[GGA-PBE] monoclinic NiP2 (C2/c): lowest optical phonon at the zone centre (negative if imaginary) = 107.2 cm⁻¹
[GGA-PBEsol] YSc2GaN4 (Cm): electron effective mass = 0.30 m_e
[GGA-PBE] HfS2 (hafnium disulfide), nanosheet (remark: without LO-TO splitting): highest zone-center phonon = 316 cm-1
[GGA-PBEsol] AgCrS2 (silver chromium disulfide) (R3m), +2% equibiaxial strain in (0001) (remark: without LO-TO splitting): highest zone-center phonon = 373 cm-1
[PW91] MgH2TeO5 (C2/c): electron effective mass = 0.53 m_e
[MEAM (force field)] CoFe (C2/c): energy relative to the P21/m order = 6.044 meV/atom
[GFN1-xTB (tight binding)] In2PAs (R3m), -1.2% equibiaxial strain in (11-20): energy relative to the unstrained cell = 2.212 meV/atom, mean in-plane stress, positive in tension = -1.069 GPa
[PBE+D3(BJ)] ZrNBr (Pmmn), on the lattice of ZrNI: bulk modulus = 18 GPa